Computed values

formula	space group	case	method	remark	result
Ti$_4$Co$_7$Ge$_6$	Im-3m	As on the Ge site (As$_\text{Ge}$), 1 out of 12	r2SCAN+rVV10	-	DOS near E$_F$ (about ±0.4 eV) 0.778 states/eV per atom
PtPdAgGa	P4mm	Sn on the Ga site (Sn$_\text{Ga}$), 1 out of 8	HSEsol	-	DOS near E$_F$ (about ±0.4 eV) 0.205 states/eV per atom
Zr$_5$Al$_2$Sb	Fmmm	Pb on the Sb site (Pb$_\text{Sb}$), 1 out of 4	DFT (LDA)	-	DOS near E$_F$ (about ±0.4 eV) 1.179 states/eV per atom
Pd$_8$InSn$_2$	Immm	neutral Sn vacancy (V$_\text{Sn}$), 33-atom host supercell	DFT-PBEsol	-	DOS near E$_F$ (about ±0.4 eV) 0.461 states/eV per atom
Sc$_5$Ga$_2$Si	Fmmm	neutral Ga on the Si site (Ga$_\text{Si}$), 32-atom host supercell	DFT-PBEsol	doubtful: it relaxed to a cell whose proportions differ from the given one's by over 8%	DOS near E$_F$ (about ±0.4 eV) 1.116 states/eV per atom
Mg$_3$Y$_2$Cu	R-3m	Ag on the Cu site (Ag$_\text{Cu}$), 1 out of 4	DFT-r2SCAN	-	DOS near E$_F$ (about ±0.4 eV) 0.821 states/eV per atom
W2Se3Te	-	S substituting for Se (site 1 of 3) in a sheet, 16.7% S	DFT-PBEsol	-	DOS near E$_F$ (about ±0.4 eV) 0.239 states/eV per atom
Ti$_4$O$_5$	I4/m	S on the O site (S$_\text{O}$) (5-fold site), 1 out of 20	GFN1-xTB (tight binding)	-	DOS near E$_F$ (about ±0.4 eV) 1.959 states/eV per atom
In$_2$SnBi$_2$	C2/m	-	PBEsol+D3(BJ)	doubtful	DOS near E$_F$ (about ±0.4 eV) 0.404 states/eV per atom
MnFe$_3$Si$_4$	R3	-	vdW-DF-cx	-	DOS near E$_F$ (about ±0.4 eV) 0.860 states/eV per atom; spin polarization P close to the Fermi level -7.02 %; largest on-site spin moment 0.427 μB
tetragonal B₂CRh₂U	I4/mmm	La_U, 11.1% La doping	DFT (LDA)	-	DOS near E$_F$ (about ±0.4 eV) 1.040 states/eV per atom; spin polarization P close to the Fermi level 55.21 %; net μ$_{spin}$ per cell 13.81 μB; largest on-site spin moment 1.516 μB
ordered Mg$_{0.5}$Hg$_{0.5}$SnTe$_2$	P2/m	neutral Sn vacancy (V$_\text{Sn}$) (site 2 of 2), 32-atom host supercell	HSEsol	-	DOS near E$_F$ (about ±0.4 eV) 0.207 states/eV per atom
Mo$_5$B$_2$P	I4/mcm	-	DFT-HSE06	-	DOS near E$_F$ (about ±0.4 eV) 0.503 states/eV per atom
HfIr$_2$Zn	Fm-3m	-	LDA+SOC	doubtful	DOS near E$_F$ (about ±0.4 eV) 0.188 states/eV per atom
ZrTiPd14	P4/mmm	neutral Pd vacancy (site 1 of 5), 32-atom cell	HSEsol	-	DOS near E$_F$ (about ±0.4 eV) 0.650 states/eV per atom
Zr2Pt3Se10	P-3m1	neutral Zr vacancy, 45-atom cell	vdW-DF2	-	DOS near E$_F$ (about ±0.4 eV) 0.321 states/eV per atom
Sc$_5$CoZn$_4$	P4/mmm	-	r2SCAN+rVV10	-	DOS near E$_F$ (about ±0.4 eV) 0.665 states/eV per atom; spin polarization P close to the Fermi level 4.46 %; largest on-site spin moment 1.410 μB
AgCu$_2$Ga$_2$	P4/mbm	Pt on the Cu site (Pt$_\text{Cu}$), 1 out of 12	DFT-r2SCAN	-	DOS near E$_F$ (about ±0.4 eV) 0.204 states/eV per atom
ScTiSnN	P-3m1	neutral Sn on the Ti site (Sn$_\text{Ti}$), 32-atom host supercell	DFT-HSE06	-	DOS near E$_F$ (about ±0.4 eV) 0.352 states/eV per atom
Y$_5$Ni$_2$As	Fmmm	neutral As self-interstitial (As$_\text{i}$), 32-atom host supercell	DFT-PBEsol	-	DOS near E$_F$ (about ±0.4 eV) 0.908 states/eV per atom
Pt$_3$S$_2$Se$_2$Te$_2$	P3m1	As on the S site (As$_\text{S}$) (site 2 of 2), 1 out of 8	HSE06+D3(BJ)	-	DOS near E$_F$ (about ±0.4 eV) 0.143 states/eV per atom
MnGa$_2$SbO$_8$	Cmmm	neutral Ga vacancy (V$_\text{Ga}$), 24-atom host supercell	DFT-HSE06	-	DOS near E$_F$ (about ±0.4 eV) 0.083 states/eV per atom; spin polarization P close to the Fermi level 94.77 %; net μ$_{spin}$ per cell 1 μB; largest on-site spin moment 2.527 μB
Fe$_5$Ge	P-3m1	neutral Fe on the Ge site (Fe$_\text{Ge}$), 36-atom host supercell	DFT-r2SCAN	-	DOS near E$_F$ (about ±0.4 eV) 0.527 states/eV per atom; spin polarization P close to the Fermi level -31.95 %; net μ$_{spin}$ per cell 80.63 μB; largest on-site spin moment 2.865 μB
CrRh$_2$Ni$_5$	Pbam	neutral Ni vacancy (V$_\text{Ni}$) (site 1 of 3), 32-atom host supercell	DFT-r2SCAN	-	DOS near E$_F$ (about ±0.4 eV) 1.300 states/eV per atom; spin polarization P close to the Fermi level -4.92 %; largest on-site spin moment 2.190 μB
Ti$_2$NbSn	P4$_2$/mmc	-	DFT (LDA)	-	DOS near E$_F$ (about ±0.4 eV) 1.418 states/eV per atom
La$_2$Zn$_2$In	P4/mbm	neutral La on the In site (La$_\text{In}$), 30-atom host supercell	DFT-PBEsol	-	DOS near E$_F$ (about ±0.4 eV) 0.870 states/eV per atom
CrPd$_2$Au	P4/mmm	-	DFT-r2SCAN	-	DOS near E$_F$ (about ±0.4 eV) 0.856 states/eV per atom; spin polarization P close to the Fermi level 58.27 %; largest on-site spin moment 3.640 μB
Y3Fe4B4C3	I4/mmm	F substituting for B (site 1 of 2), 12.5% F	DFT-r2SCAN	-	DOS near E$_F$ (about ±0.4 eV) 0.431 states/eV per atom; spin polarization P close to the Fermi level -39.33 %; net μ$_{spin}$ per cell 18.59 μB; largest on-site spin moment 2.610 μB
NbRhP	Pnma	neutral Nb on the Rh site (Nb$_\text{Rh}$), 24-atom host supercell	DFT-r2SCAN	-	DOS near E$_F$ (about ±0.4 eV) 0.513 states/eV per atom
Sn6Sb2TeSe3	P-1	P substituting for Se (site 2 of 2), 1 in 9	DFT-r2SCAN	doubtful: the cells may differ in a second way, such as a distortion that only some of them made, so their differences needn't come from the stated change	DOS near E$_F$ (about ±0.4 eV) 0.374 states/eV per atom
LaSc2Ni	P4/mmm	Mn substituting for Ni, 1 in 8	AM05	-	DOS near E$_F$ (about ±0.4 eV) 1.232 states/eV per atom
Pd$_6$AuIn$_8$	R-3	neutral Au on the Pd site (Au$_\text{Pd}$), 30-atom host supercell	r2SCAN+SOC	-	DOS near E$_F$ (about ±0.4 eV) 0.318 states/eV per atom